trizinc diantimonide [C2/m]
functional: r2SCAN
unit-cell edge length a: 16.51 Å
unit-cell parameter b: 4.436 Å
lattice parameter c: 7.623 Å
density ρ: 5.761 g/cc
mean nearest-neighbour (NN) spacing: 2.571 Å
cell angle beta (conventional cell): 114.8 degrees
measured: Zn3Sb2 (orthorhombic): density = 6.33 g/cm³

MnFe₃PtNi [Pm]
functional: PBEsol
unit-cell edge length a: 4.192 Å
unit-cell parameter b: 2.721 Å
lattice parameter c: 6.211 Å
density ρ: 11.32 g/cc
mean nearest-neighbour (NN) spacing: 2.409 Å
cell angle beta (conventional cell): 99.41 degrees

Sc₂HfZr₂Co₂ [P1], +1% [100] uniaxial strain
functional: r2SCAN
unit-cell edge length a: 5.838 Å
unit-cell parameter b: 6.596 Å
lattice parameter c: 7.887 Å
density ρ: 6.931 g/cc
mean nearest-neighbour (NN) spacing: 2.582 Å
min. Zr–1NN distance: 2.519 Å

HfAlGe [Cmcm]
functional: r2SCAN
unit-cell edge length a: 3.842 Å
unit-cell parameter b: 14.44 Å
lattice parameter c: 3.821 Å
density ρ: 8.710 g/cc
mean nearest-neighbour (NN) spacing: 2.720 Å

Hg₆ZnCd₅Se₄Te₈ [Fmm2]
functional: r2SCAN
unit-cell edge length a: 9.066 Å
unit-cell parameter b: 9.083 Å
lattice parameter c: 38.01 Å
density ρ: 6.721 g/cc
mean nearest-neighbour (NN) spacing: 2.732 Å
min. Hg–1NN distance: 2.707 Å

copper barium tin sulfide [I222], under 1 GPa pressure
functional: HSE06
unit-cell edge length a: 6.357 Å
unit-cell parameter b: 7.339 Å
lattice parameter c: 8.099 Å
density ρ: 4.495 g/cc
mean nearest-neighbour (NN) spacing: 2.353 Å
min. Ba–1NN distance: 3.257 Å
measured: BaCu2SnS4 (trigonal, P31) at ambient pressure: density = 4.616 g/cm³ (X-ray density from lattice parameters)

GdSH [P4/nmm]
functional: PBEsol
unit-cell edge length a: 3.770 Å
lattice parameter c: 6.419 Å
density ρ: 6.928 g/cc
mean nearest-neighbour (NN) spacing: 2.485 Å
min. S–1NN distance: 2.784 Å
distance from S to its farthest first-shell neighbor: 2.883 Å

MnRhCl₆ [C2], parallel spins
functional: rev-vdW-DF2
unit-cell edge length a: 6.065 Å
unit-cell parameter b: 10.22 Å
lattice parameter c: 6.084 Å
density ρ: 3.471 g/cc
mean nearest-neighbour (NN) spacing: 2.322 Å

ZrTi₅S₈ [Cmmm], -3% [001] uniaxial strain
functional: r2SCAN
unit-cell edge length a: 7.131 Å
unit-cell parameter b: 9.756 Å
lattice parameter c: 6.825 Å
density ρ: 4.106 g/cc
mean nearest-neighbour (NN) spacing: 2.443 Å
min. Ti–1NN distance: 2.415 Å

Fe3Co2Al3 [R3m], at 12 GPa
functional: PBEsol
unit-cell edge length a: 3.905 Å
lattice parameter c: 19.19 Å
density ρ: 7.204 g/cc
mean nearest-neighbour (NN) spacing: 2.369 Å
min. Al–1NN distance: 2.359 Å
distance from Al to its farthest first-shell neighbor: 2.765 Å

ThSi2-type YSi2 [I41/amd], +0.5% biaxial strain in the (110) plane
functional: r2SCAN
unit-cell edge length a: 3.980 Å
lattice parameter c: 14.62 Å
density ρ: 4.159 g/cc
mean nearest-neighbour (NN) spacing: 2.584 Å
min. Si–1NN distance: 2.351 Å
distance from Si to its farthest first-shell neighbor: 2.405 Å
measured: unstrained YSi2 (alpha-ThSi2 type, I41/amd): a = 4.04, c = 13.42 Å; unstrained YSi2 (tetragonal, I41/amd): density = 4.39 g/cm³ (theoretical density)

KAu2P [I-42d], -1.5% biaxial strain in the (001) plane
functional: r2SCAN
unit-cell edge length a: 5.706 Å
lattice parameter c: 14.73 Å
density ρ: 6.427 g/cc
mean nearest-neighbour (NN) spacing: 2.637 Å
min. K–1NN distance: 3.539 Å
distance from K to its farthest first-shell neighbor: 4.035 Å